| compound | system | theory | remark | F-H distance in the transition state (breaking bond) [Å] | magnitude of the transition state's imaginary frequency (rigid slab) [cm-1] | zero-point correction to the forward barrier [eV] |
|---|---|---|---|---|---|---|
| dissociation of adsorbed HF into adsorbed F and H on Al-terminated Al<sub>3</sub>Ta(110) precovered with 17.2 F per nm² | 1.4 nm² surface supercell | rev-vdW-DF2 | the layer has a lower arrangement that the search missed; the surface itself rearranges; counts from the reactant's rearranged layer; the top may be too high, as its layer is in a higher form than the reactant's; may include a further rebuilding of the surface; the layer is metastable | 1.06 | 121 | -0.10 |